Relaxed structures from a DFT study of RuF5 adsorbed on Ru(0001) precovered with 4.9 C2H5 per nm²

They can include metastable forms and reference structures, such as a clean host or a free molecule. Learned potentials proposed many of the starting structures, and made any amorphous part.

A slab (C10F5H25Ru65), relaxed in rev-vdW-DF2 with the first 32 atoms held:
105
Lattice="10.8425 0 0 -5.4212 9.3898 0 0 0 25" pbc="T T F"
Ru 0 1.565 6
Ru 2.711 1.565 6
Ru 5.421 1.565 6
Ru 8.132 1.565 6
Ru -1.355 3.912 6
Ru 1.355 3.912 6
Ru 4.066 3.912 6
Ru 6.777 3.912 6
Ru -2.711 6.26 6
Ru 0 6.26 6
Ru 2.711 6.26 6
Ru 5.421 6.26 6
Ru -4.066 8.607 6
Ru -1.355 8.607 6
Ru 1.355 8.607 6
Ru 4.066 8.607 6
Ru 1.355 0.783 8.138
Ru 4.066 0.783 8.138
Ru 6.777 0.783 8.138
Ru 9.487 0.783 8.138
Ru 0 3.13 8.138
Ru 2.711 3.13 8.138
Ru 5.421 3.13 8.138
Ru 8.132 3.13 8.138
Ru -1.355 5.477 8.138
Ru 1.355 5.477 8.138
Ru 4.066 5.477 8.138
Ru 6.777 5.477 8.138
Ru -2.711 7.825 8.138
Ru 0 7.825 8.138
Ru 2.711 7.825 8.138
Ru 5.421 7.825 8.138
Ru 1.381 3.895 10.242
Ru 4.068 3.899 10.233
Ru -0.022 1.553 10.268
Ru 2.738 1.57 10.261
Ru 5.428 1.566 10.265
Ru 8.139 1.562 10.299
Ru -1.367 3.911 10.262
Ru 6.779 3.9 10.318
Ru -2.721 6.243 10.294
Ru 5.437 6.227 10.282
Ru -0.001 6.285 10.268
Ru 2.721 6.252 10.254
Ru -4.071 8.591 10.254
Ru -1.346 8.61 10.258
Ru 1.345 8.62 10.289
Ru 4.075 8.628 10.271
Ru 1.371 0.78 12.281
Ru 0.021 3.139 12.275
Ru -1.329 5.509 12.313
Ru 1.353 5.455 12.284
Ru 4.033 5.561 12.337
Ru -2.707 7.837 12.313
Ru 2.731 7.825 12.297
Ru 5.423 7.782 12.304
Ru 3.996 0.737 12.367
Ru 6.74 0.81 12.367
Ru 9.52 0.78 12.413
Ru 5.268 3.09 12.365
Ru 8.239 3.074 12.397
Ru 2.651 3.179 12.367
Ru 6.781 5.482 12.406
Ru 0.026 7.794 12.374
C 2.84 0.079 14.075
H 0.244 3.556 14.113
C 1.381 3.794 14.069
C 4.05 6.844 14.064
H 3.259 7.69 14.142
H 1.792 0.557 14.166
H 1.359 4.933 14.193
H 5.036 7.436 14.186
H -2.848 8.348 14.203
F 6.58 1.37 14.396
F 4.744 3.325 14.429
Ru 6.742 3.442 14.42
H -1.082 5.562 14.419
F 8.742 3.44 14.476
F 6.851 5.464 14.534
C 0.266 7.35 14.47
C 9.926 0.72 14.577
H 1.259 6.916 14.664
H 5.318 9.371 14.665
H -0.466 1.702 14.773
H 0.298 8.349 14.93
C -0.811 6.452 15.059
H -1.761 6.962 15.26
C 3.518 0.462 15.403
H 3.935 1.475 15.371
C 3.92 6.158 15.432
H 2.739 9.052 15.425
C 1.812 3.297 15.459
H 2.929 5.7 15.541
H 1.574 2.231 15.563
H 2.885 3.433 15.629
H 4.68 5.381 15.563
H -1.079 9.17 15.63
C 8.888 0.451 15.666
H 8.313 1.348 15.914
H -0.49 5.966 16.002
H 2.8 0.397 16.239
H 1.255 3.832 16.248
H 4.035 6.898 16.242
F 6.713 3.261 16.332
H 9.417 0.134 16.585

A slab (C10F5H25Ru65), relaxed in rev-vdW-DF2 with the first 32 atoms held:
105
Lattice="10.8425 0 0 -5.4212 9.3898 0 0 0 25" pbc="T T F"
Ru 0 1.565 6
Ru 2.711 1.565 6
Ru 5.421 1.565 6
Ru 8.132 1.565 6
Ru -1.355 3.912 6
Ru 1.355 3.912 6
Ru 4.066 3.912 6
Ru 6.777 3.912 6
Ru -2.711 6.26 6
Ru 0 6.26 6
Ru 2.711 6.26 6
Ru 5.421 6.26 6
Ru -4.066 8.607 6
Ru -1.355 8.607 6
Ru 1.355 8.607 6
Ru 4.066 8.607 6
Ru 1.355 0.783 8.138
Ru 4.066 0.783 8.138
Ru 6.777 0.783 8.138
Ru 9.487 0.783 8.138
Ru 0 3.13 8.138
Ru 2.711 3.13 8.138
Ru 5.421 3.13 8.138
Ru 8.132 3.13 8.138
Ru -1.355 5.477 8.138
Ru 1.355 5.477 8.138
Ru 4.066 5.477 8.138
Ru 6.777 5.477 8.138
Ru -2.711 7.825 8.138
Ru 0 7.825 8.138
Ru 2.711 7.825 8.138
Ru 5.421 7.825 8.138
Ru 1.381 3.894 10.242
Ru 4.068 3.898 10.238
Ru -0.016 1.553 10.267
Ru 2.736 1.571 10.261
Ru 5.427 1.566 10.265
Ru 8.143 1.56 10.302
Ru -1.359 3.911 10.253
Ru 6.777 3.9 10.312
Ru -2.719 6.244 10.291
Ru 2.717 6.247 10.253
Ru 5.435 6.229 10.279
Ru -0.005 6.285 10.274
Ru -4.072 8.594 10.255
Ru -1.346 8.61 10.26
Ru 1.339 8.621 10.29
Ru 4.079 8.629 10.268
Ru 1.37 0.772 12.297
Ru 0.015 3.131 12.282
Ru 1.344 5.447 12.29
Ru -1.336 5.499 12.307
Ru 4.03 5.562 12.339
Ru -2.704 7.832 12.317
Ru 2.722 7.822 12.281
Ru 5.415 7.786 12.309
Ru 3.993 0.739 12.366
Ru 6.74 0.82 12.368
Ru 9.512 0.777 12.409
Ru 5.268 3.091 12.368
Ru 8.232 3.093 12.37
Ru 2.652 3.183 12.373
Ru 6.778 5.492 12.401
Ru 0.023 7.799 12.389
C 2.826 0.076 14.056
H 0.285 3.446 14.144
C 1.385 3.823 14.061
C 4.066 6.849 14.052
H 5.041 7.484 14.146
H 3.25 7.662 14.128
H 1.756 0.525 14.153
H 1.234 4.963 14.161
H -2.837 8.338 14.199
F 6.655 1.42 14.41
F 4.788 3.287 14.443
Ru 6.775 3.505 14.413
F -2.063 3.685 14.426
F 6.828 5.523 14.524
C 0.336 7.466 14.504
C 9.399 0.717 14.589
H 1.327 7.015 14.665
H 8.525 0.074 14.771
H 9.066 1.734 14.819
H -0.866 5.632 14.768
H 0.422 8.489 14.903
C -0.705 6.625 15.235
H 3.868 1.514 15.345
H -1.696 7.091 15.294
C 3.499 0.483 15.377
C 3.984 6.217 15.449
H 5.612 8.807 15.377
C 1.915 3.451 15.454
C 10.514 0.37 15.566
H 0.433 1.159 15.599
H 1.845 2.372 15.609
H 2.963 3.735 15.579
H 4.688 5.387 15.566
H 2.965 5.853 15.632
H -1.06 9.233 15.583
H 2.797 0.374 16.222
H 1.31 3.939 16.239
H 4.207 6.97 16.224
F 6.794 3.342 16.323
H -0.387 6.413 16.274
H 10.09 0.306 16.585

A slab (C10F5H25Ru65), relaxed in rev-vdW-DF2 with the first 32 atoms held:
105
Lattice="10.8425 0 0 -5.4212 9.3898 0 0 0 25" pbc="T T F"
Ru 0 1.565 6
Ru 2.711 1.565 6
Ru 5.421 1.565 6
Ru 8.132 1.565 6
Ru -1.355 3.912 6
Ru 1.355 3.912 6
Ru 4.066 3.912 6
Ru 6.777 3.912 6
Ru -2.711 6.26 6
Ru 0 6.26 6
Ru 2.711 6.26 6
Ru 5.421 6.26 6
Ru -4.066 8.607 6
Ru -1.355 8.607 6
Ru 1.355 8.607 6
Ru 4.066 8.607 6
Ru 1.355 0.783 8.138
Ru 4.066 0.783 8.138
Ru 6.777 0.783 8.138
Ru 9.487 0.783 8.138
Ru 0 3.13 8.138
Ru 2.711 3.13 8.138
Ru 5.421 3.13 8.138
Ru 8.132 3.13 8.138
Ru -1.355 5.477 8.138
Ru 1.355 5.477 8.138
Ru 4.066 5.477 8.138
Ru 6.777 5.477 8.138
Ru -2.711 7.825 8.138
Ru 0 7.825 8.138
Ru 2.711 7.825 8.138
Ru 5.421 7.825 8.138
Ru -1.347 3.92 10.244
Ru 8.142 1.537 10.26
Ru -0.014 1.556 10.267
Ru 2.729 1.582 10.257
Ru 5.436 1.569 10.306
Ru 1.389 3.901 10.253
Ru 4.078 3.904 10.251
Ru 6.775 3.917 10.285
Ru 5.432 6.235 10.273
Ru -2.704 6.256 10.266
Ru -0.007 6.291 10.296
Ru 2.718 6.254 10.257
Ru -4.059 8.59 10.261
Ru -1.349 8.594 10.271
Ru 1.337 8.621 10.299
Ru 4.073 8.627 10.255
Ru 1.369 0.765 12.289
Ru 4.066 0.772 12.33
Ru 0.021 3.14 12.275
Ru 8.208 3.091 12.27
Ru -1.374 5.466 12.341
Ru 1.357 5.461 12.299
Ru 4.024 5.575 12.341
Ru 2.725 7.836 12.3
Ru 5.408 7.804 12.308
Ru 6.797 0.831 12.386
Ru 9.532 0.83 12.397
Ru 5.339 3.139 12.377
Ru 2.67 3.182 12.369
Ru 6.785 5.557 12.384
Ru 0.015 7.818 12.421
Ru -2.716 7.906 12.361
H 1.787 0.626 14.146
C 1.462 3.775 14.1
C 4.008 6.883 14.05
C -2.799 9.219 14.076
H 0.352 3.514 14.2
H 4.965 7.527 14.179
H 3.184 7.702 14.151
H 3.554 0.48 14.258
H 1.418 4.903 14.254
F 7.06 1.647 14.37
Ru 7.071 3.757 14.374
F -1.822 4.636 14.366
C 9.871 1.265 14.53
F 5.144 3.243 14.498
F 6.739 5.721 14.498
C 0.186 7.412 14.55
H 0.092 1.5 14.668
H 9.325 2.209 14.672
H 1.08 6.778 14.678
H -0.672 6.756 14.774
C 2.085 3.225 15.396
H 3.168 3.388 15.435
C 3.894 6.151 15.396
H -4.032 7.989 15.373
C -3.023 8.419 15.372
H 1.198 9.154 15.404
H 1.908 2.144 15.484
H 4.59 5.309 15.458
H 2.871 5.777 15.534
H -2.322 7.583 15.474
C 0.292 8.558 15.547
H -0.542 9.269 15.51
H 3.051 9.26 15.503
C 9.47 0.302 15.638
H 4.776 8.878 15.763
H 4.105 6.837 16.233
F 7.344 3.588 16.265
H 1.622 3.701 16.278
H -2.919 9.069 16.257
H 9.437 0.859 16.592
H 0.316 8.149 16.575

A slab (C10H25Ru64), relaxed in rev-vdW-DF2 with the first 32 atoms held:
99
Lattice="10.8425 0 0 -5.4212 9.3898 0 0 0 25" pbc="T T F"
Ru 0 1.565 6
Ru 2.711 1.565 6
Ru 5.421 1.565 6
Ru 8.132 1.565 6
Ru -1.355 3.912 6
Ru 1.355 3.912 6
Ru 4.066 3.912 6
Ru 6.777 3.912 6
Ru -2.711 6.26 6
Ru 0 6.26 6
Ru 2.711 6.26 6
Ru 5.421 6.26 6
Ru -4.066 8.607 6
Ru -1.355 8.607 6
Ru 1.355 8.607 6
Ru 4.066 8.607 6
Ru 1.355 0.783 8.138
Ru 4.066 0.783 8.138
Ru 6.777 0.783 8.138
Ru 9.487 0.783 8.138
Ru 0 3.13 8.138
Ru 2.711 3.13 8.138
Ru 5.421 3.13 8.138
Ru 8.132 3.13 8.138
Ru -1.355 5.477 8.138
Ru 1.355 5.477 8.138
Ru 4.066 5.477 8.138
Ru 6.777 5.477 8.138
Ru -2.711 7.825 8.138
Ru 0 7.825 8.138
Ru 2.711 7.825 8.138
Ru 5.421 7.825 8.138
Ru 1.382 3.898 10.248
Ru 4.074 3.892 10.242
Ru -0.009 1.554 10.276
Ru 2.738 1.572 10.274
Ru 5.429 1.56 10.261
Ru 8.149 1.557 10.267
Ru -1.362 3.91 10.268
Ru 6.772 3.914 10.276
Ru 2.721 6.247 10.259
Ru 5.429 6.246 10.261
Ru -2.707 6.258 10.277
Ru 0 6.277 10.27
Ru -4.066 8.601 10.264
Ru -1.34 8.611 10.263
Ru 1.343 8.615 10.287
Ru 4.077 8.622 10.26
Ru 1.373 0.783 12.318
Ru 6.757 0.814 12.341
Ru 0.009 3.135 12.308
Ru 5.387 3.147 12.316
Ru 8.105 3.152 12.31
Ru 6.786 5.432 12.327
Ru -1.389 5.473 12.319
Ru 1.354 5.454 12.298
Ru -2.696 7.826 12.332
Ru 2.722 7.817 12.298
Ru 5.417 7.789 12.321
Ru 4.001 0.751 12.39
Ru 9.448 0.819 12.391
Ru 2.69 3.165 12.408
Ru 4.096 5.54 12.368
Ru 0.015 7.771 12.412
C 2.817 0.083 14.082
H 0.275 3.505 14.116
C 1.422 3.77 14.07
C 4.151 6.887 14.071
H 1.741 0.52 14.197
H 1.378 4.912 14.187
H 3.262 7.596 14.225
H 5.049 7.631 14.176
H -2.829 8.348 14.228
H 6.985 0.6 14.413
C 9.184 0.979 14.533
C 0.288 7.323 14.521
H -0.993 5.526 14.673
H 1.281 6.867 14.676
H 9.599 0.045 14.946
H -1.022 1.799 14.902
H 7.447 2.252 14.943
C 7.752 1.195 15
H 0.368 8.316 14.988
C -0.763 6.468 15.225
H 3.884 1.534 15.33
H -1.724 6.985 15.347
C 3.532 0.497 15.382
H 5.095 5.399 15.363
C 4.243 6.094 15.386
C 1.835 3.303 15.476
H 3.329 5.507 15.543
H 1.587 2.242 15.605
H 2.911 3.427 15.646
H -1.015 9.252 15.551
H 7.576 0.844 16.037
H -0.426 6.15 16.232
H 2.869 0.393 16.26
H 1.292 3.867 16.256
H 4.361 6.769 16.253
